DFT results

Crystal  Space group  Functional  Mixing energy relative to CdO and MgO in the F4̄3m structure [meV/atom]
MgCd3O4  P-43m  SevenNet-l3i5+D3(BJ) (machine-learned potential)  6.867